DFT results

When rhombohedral Br2 Ge3 Te2 (space group R-3m) is calculated with r²SCAN+rVV10, the density-of-states mass of the electrons is 2.02 mₑ, the electron mass in the lightest direction is 0.29 mₑ, the electron mass in the heaviest direction is 1.93 mₑ, the electrons' distance to the next band at their edge is 0.64 eV, the density-of-states mass of the holes is 0.48 mₑ and the hole mass in the lightest direction is 0.25 mₑ.
When monoclinic Hg1 Mo1 O4 (space group C2/c) is calculated with r2SCAN, the density-of-states mass of the electrons is 1.97 mₑ, the electron mass in the lightest direction is 0.38 mₑ, the electron mass in the heaviest direction is 2.72 mₑ, the electrons' distance to the next band at their edge is 0.49 eV, the density-of-states mass of the holes is 2.94 mₑ and the hole mass in the lightest direction is 0.86 mₑ.